Simulation summary

With HSE06, we obtain for TaAu [Cmme] (external pressure of 20 GPa) a volume of 16.1 Å³ per atom.